Simulation summary

AlB2 (aluminum diboride) [P6/mmm, no. 191] (wavelength: 215, thickness: 10) was studied in r²SCAN, where its 215 nm reflectivity contrast between light polarizations equals 20 points. LaCd2 [P6/mmm, no. 191] was studied in r²SCAN, where its density equals 7.48 g/cm³, its formation energy ΔEcp relative to the most competing phases equals -40 meV/atom, its cohesive energy per atom equals 2.45 eV atom⁻¹ and its D(EF) equals 0.72 per eV per atom. CaBiTaO5 [Pbca] was studied in r²SCAN, where its E_f equals -2.67 eV atom⁻¹. Within PBEsol, Zr2Ni [I4/mcm, no. 140] is found to have a net spin moment of 0.00 Bohr magnetons per atom.